Simulation summary

compound; symmetry; case; method; remark; result
Ni6Cu3Sn2Sb; No. 164; -; DFT (r2SCAN); -; ΔEf -0.09 eV atom⁻¹
Ta3W4Cr; No. 123; -; AM05; -; DOS near EF (about ±0.4 eV) 0.579 states/eV per atom
Sc5In2GaN8; No. 8; neutral vacancy on the In sublattice (site 2 of 2), calculated in a cell of 32 atoms; HLE16; -; highest spin moment of any atom 0.412 μB
Li2AgVS3Se; No. 8; -; DFT (r2SCAN); -; "median energy of optical excitations 4.803 eV; Ag3VS3Se–Li3VS3Se mixing energy (R3m endmembers as reference) -12.01 meV/atom"
(110)-oriented MgTaRu2 surface; No. 225; 8.8 Å thick film; DFT (r2SCAN); -; specific surface energy 2.41 J/m2
Ir3Rh5Co8; P3m1; -; hybrid DFT (HSE06); doubtful: the cell isn't fully relaxed; "DOS near EF (about ±0.4 eV) 0.523 states/eV per atom; near-EF spin polarization -14.96 %; highest spin moment of any atom 2.372 μB"
(10-10)-oriented Sc4AgIn2Ga surface; No. 166; 4.2 Å thick film; hybrid DFT (HSE06); doubtful: it includes the strain energy of another functional's geometry; specific surface energy 1.26 J/m2
(110)-oriented TaAu2Cu surface; No. 123; 8.2 Å thick film; DFT (r2SCAN); -; DOS near EF (about ±0.2 eV) 0.637 states/eV per atom
Nb14WFe; No. 123; neutral vacancy on the Nb sublattice (site 5 of 5), calculated in a cell of 32 atoms; HISS; -; "DOS near EF (about ±0.4 eV) 0.803 states/eV per atom; near-EF spin polarization 0.83 %; total spin moment ms of the cell 1.053 μB; highest spin moment of any atom 3.000 μB"
SrWO4; P2/c; -; DD-r²SCANH; -; theoretical bandgap energy 5.68 eV
Sr2CuSi; No. 160; -; hybrid DFT (HSE06); -; theoretical bandgap energy 0.00 eV
(101)-oriented MnAu4Ag surface; No. 123; 6.3 Å thick film; DFT (PBEsol); not the ground state; net spin moment 0.74 μB/atom
(001)-oriented BaPdSn surface; No. 198; 10.6 Å thick film; HISS; -; theoretical bandgap energy 0.00 eV
Cd5S3SeTe; Imm2; (100) surface, 8.5 Å film; mBEEF; -; conduction band minimum below the vacuum level 4.18 eV
TiGeTe4; No. 36; sheet, 2L; HSE06+D3(BJ); -; electron effective mass 0.46 m₀
(10-10)-oriented YTaN2 surface; No. 166; 5.6 Å thick film; N12; doubtful: it includes the strain energy of another functional's geometry; specific surface energy 2.18 J/m2